DFT results

With HSE06, we obtain for a Tc dopant on an Al site (Tc_Al) in aluminium nitride (charge -2, spin 2, about Cs symmetry, nucleus: N with 3 Al at 1.81 to 1.82 Å and 1 Tc at 2.28 Å, 2.28 Å from the atom with the most spin, mean of 2 alike) a nitrogen-14 hyperfine interaction tensor eigenvalue closest to zero of 2.62 MHz, a principal component of A(¹⁴N) with the second-largest magnitude of 3.57 MHz, a largest-magnitude principal component of the nitrogen-14 hyperfine interaction of 4.05 MHz and a core polarisation term of the ¹⁴N isotropic HFCC of -0.76 MHz.